Computed values

HSE06-D3//r²SCAN+rVV10 run on CH4 on fluorinated alpha-Al2O3(0001) with 15.3 bridge-bonded F per nm², molecular adsorbate, areal density 0.73 nm⁻² (remark: not checked against measurements) finished: adsorbate binding energy Eb (more negative = stronger binding) = -0.14 eV
r²SCAN+rVV10 run on Si(100)-(2×1) with one OH and one H on each dimer (OH all on the same side of the row) and adsorbed H2O2, molecular adsorbate, areal density 0.85 nm⁻² (remark: not checked against measurements; at best metastable, as a reacted form is lower in r2SCAN+rVV10) finished: adsorbate binding energy Eb (more negative = stronger binding) = -0.78 eV
r²SCAN+rVV10 run on NO adsorbed on bare TiN(100), coverage 0.86 per nm², intact (remark: this method missed its lab check) finished: adsorbate binding energy Eb (more negative = stronger binding) = -2.12 eV
r²SCAN+rVV10 run on 1,2,4-triazole adsorbed on hydroxylated monoclinic ZrO2(-111), with 4.5 bridging OH per nm², molecular adsorbate, areal density 0.75 nm⁻² (remark: not checked against measurements) finished: adsorbate binding energy Eb (more negative = stronger binding) = -1.46 eV
RPBE-D3//r²SCAN+rVV10 run on atomic O adsorbed on amorphous SiO2 with 4.1 Si-CH3 per nm², surface concentration 0.69E14 cm-2 (remark: not checked against measurements; one small patch, and a learned potential made the glass; at best metastable, as a reacted form is lower in r2SCAN+rVV10; a bond of the surface opens) finished: adsorbate binding energy Eb (more negative = stronger binding) = -1.70 eV, adsorption energy relative to ½ O2 = 1.19 eV
RPBE//rev-vdW-DF2 run on HF adsorbed on F-precovered Mo(321) with 7.2 F atoms per nm², slab area 1.11 × 10⁻¹⁴ cm² per cell (remark: the same calculation in rev-vdW-DF2 missed its lab check on clean surfaces; an adsorbed state may be short-lived) finished: adsorption energy ΔE_ads (exothermic negative) = -0.08 eV, change in adsorbate binding energy from the clean surface (positive = weakened, negative = strengthened) = 0.19 eV
ωB97M-V//r²SCAN+rVV10 run on HBr adsorbed on germanium (100)-(2×1) terminated with one H per dimer atom, molecular adsorbate, areal density 0.78 nm⁻² (remark: not checked against measurements) finished: adsorbate binding energy Eb (more negative = stronger binding) = -0.23 eV
rev-vdW-DF2 run on Rh(CO)2(acac) adsorbed on the (111) facet of Rh, acac: acetylacetonate (remark: this method missed its lab check) finished: adsorption energy ΔE_ads (exothermic negative) = -3.27 eV, energy of formation from Rh(s), CH4(g), H2O(g) and H2(g) = 6.46 eV
RPBE//rev-vdW-DF2 run on CO2 adsorbate on the Al/Rh-terminated RhAl(110) facet (remark: the same calculation in rev-vdW-DF2 missed its lab check) finished: adsorption energy ΔE_ads (exothermic negative) = 0.32 eV, reaction energy to form it from the gases H2O, CH4 and H2 = 2.34 eV
optB88-vdW//rev-vdW-DF2 run on H2 adsorbed on Al/Ni-terminated NiAl(110) precovered with 8.5 O per nm², 0.94 nm² cell (remark: the same calculation in rev-vdW-DF2 missed its lab check on clean surfaces) finished: adsorption energy ΔE_ads (exothermic negative) = -0.10 eV, change in adsorbate binding energy from the clean surface (positive = weakened, negative = strengthened) = -0.04 eV
r²SCAN+rVV10 run on NH2 adsorbed on bare Ru(0001), coverage 0.99 per nm², intact (remark: this method missed its lab check) finished: adsorbate binding energy Eb (more negative = stronger binding) = -3.27 eV
RPBE run on adsorbed Cl atom on the bare (100) surface of ZrN, surface concentration 0.73E14 cm-2 (remark: the same calculation in r2SCAN+rVV10 missed its lab check; the program warned about an electronic state) finished: adsorbate binding energy Eb (more negative = stronger binding) = -4.30 eV, adsorption energy relative to ½ Cl2 = -3.01 eV